First-principles data

NiZnAsBr (P3m1, trigonal)
functional: r²SCAN+rVV10
cell volume per atom: 19 Å^3/atom

H6B8O15 (Aem2)
functional: HSE06
calculated minimum direct energy gap: 9.62 eV

MnFe<sub>3</sub>O<sub>2</sub>(PO<sub>4</sub>)<sub>2</sub> (C2, monoclinic)
functional: r²SCAN+U
maximum local moment m<sub>max</sub>: 4.18 μB
μ_0M_s: 0.00 T
magnetic energy difference ΔE = E<sub>other</sub> − E<sub>FM</sub> (lowest-energy other order): -87 meV per magnetic atom

Ag<sub>4</sub>CdFe<sub>2</sub>SnO<sub>8</sub> (C2/m, monoclinic)
functional: r2SCAN
cell volume per atom: 14 Å^3/atom

Li<sub>26</sub>AgBi<sub>9</sub> (P6<sub>3</sub>/mcm, hexagonal)
functional: r²SCAN+rVV10
mean linear thermal expansion coefficient at room temperature within the full quasi-harmonic approximation (r2SCAN): 25.3 ppm/°C
r²SCAN fraction of the positive part of CTE(300 K) compensated by modes with γ<sub>i</sub> < 0: 10 %

Mg<sub>2</sub>ZnO<sub>3</sub> (P-3m1, trigonal)
functional: r2SCAN
rigidity modulus: 104 GPa
Young's modulus E: 261 GPa

NiN2O2F4 (C2/m)
functional: r²SCAN+rVV10
crystal density: 3.16 g/cm³
cohesive energy (E<sub>coh</sub>): 3.73 eV atom⁻¹

YTi<sub>2</sub>O<sub>5</sub> (Cc, monoclinic)
functional: HSE06
mean AM spin splitting at the HSE06 level: 0.030 eV

WMo<sub>2</sub>N (P-1, triclinic)
functional: r2SCAN
net magnetic moment μ: 0.0 μB per atom

Sb<sub>3</sub>SeS<sub>3</sub> (P-1, triclinic)
functional: r²SCAN+rVV10
net magnetic moment μ: 0.0 μB per atom

Ga<sub>2</sub>HfTaN<sub>5</sub> (Cm, monoclinic)
functional: r2SCAN
crystal density: 8.45 g/cm³
energy relative to the most stable decomposition products: 107 meV atom⁻¹
cohesive energy (E<sub>coh</sub>): 5.93 eV atom⁻¹

Th<sub>3</sub>CdAs<sub>2</sub> (Cmcm, orthorhombic)
functional: r²SCAN+rVV10
formation energy from the elements: -1.0 eV atom⁻¹

CrNi<sub>2</sub>Ga<sub>2</sub> (P4/nmm, tetragonal)
functional: r2SCAN
cell volume per atom: 12 Å^3/atom

Ta<sub>5</sub>N<sub>3</sub> (P31m, trigonal)
functional: r2SCAN
formation energy from the elements: -1.0 eV atom⁻¹

HgBeSe2 (I-42d)
functional: G0W0 with the Wannier-Mott model (from r²SCAN)
remark: with the binding by the Wannier-Mott model
calculated optical band gap (G0W0-BSE): 2.09 eV

TaVRu<sub>2</sub> (Fm-3m, cubic)
functional: r2SCAN
net magnetic moment μ: 0.0 μB per atom

Ag2Nb2S5 (Pnma)
functional: r²SCAN+rVV10
cell volume per atom: 20 Å^3/atom

Cs<sub>3</sub>SI (Pnma, orthorhombic), (101) surface plane
functional: r2SCAN
ionisation energy: 2.8 eV

SrSnC (Ama2, orthorhombic)
functional: r2SCAN
crystal density: 4.77 g/cm³
energy relative to the most stable decomposition products: 17 meV atom⁻¹
cohesive energy (E<sub>coh</sub>): 4.74 eV atom⁻¹
density of states at the Fermi level: 0.25 per eV per atom

TiCu<sub>3</sub>P<sub>2</sub> (P2/m, monoclinic)
functional: r²SCAN+rVV10
cell volume per atom: 14 Å^3/atom

Sr<sub>8</sub>Ru<sub>4</sub>WTeO<sub>24</sub> (P2/m, monoclinic), (001) surface plane
functional: r2SCAN
ionisation energy: 4.1 eV

Sn2O3 (P21/c)
functional: r²SCAN+rVV10
cell volume per atom: 15 Å^3/atom

WSb<sub>2</sub>F (P-3, trigonal)
functional: r²SCAN+rVV10
crystal density: 8.33 g/cm³
energy relative to the most stable decomposition products: 80 meV atom⁻¹
cohesive energy (E<sub>coh</sub>): 4.49 eV atom⁻¹
density of states at the Fermi level: 0.37 per eV per atom

HoVO4 (I41/a)
functional: r2SCAN
crystal density: 6.68 g/cm³
energy relative to the most stable decomposition products: 22 meV atom⁻¹